Calculated properties

uncovered (0001) face of ruthenium, C atom (in C4H10NSi; bonded to 3 H and C) of reacted SiH3(NEt2) (split into C4H10NSi (on Ru) and 3 × H (on Ru)), adsorption density 0.99 nm⁻² / r²SCAN on r²SCAN+rVV10 geometries (remark: other products may be lower; the hole is probably overscreened in this small cell; a charge-transfer final state, so the main line may lie higher) / Bader charge on C in the core-hole state, including the charge of the hole -1.11 e / ΔN_Bader of the adsorbate (core-hole state minus ground state, overestimates charge transfer) 0.64
(0001)-oriented α-Al₂O₃ with its surface hydroxylated to 15.3 bridging OH per nm², C atom (bonded to H, O and 2 C; C-O 1.41 Å, C-C 1.52 Å) of intact adsorbed Ti(OiPr)4, adsorption density 0.73 nm⁻² / r²SCAN on r²SCAN+rVV10 geometries / Bader atomic charge q(C) in the electronic ground state 0.56 e / Bader charge on C in the core-hole state, including the charge of the hole -0.52 e / ΔN_Bader of the adsorbate (core-hole state minus ground state, overestimates charge transfer) 0.11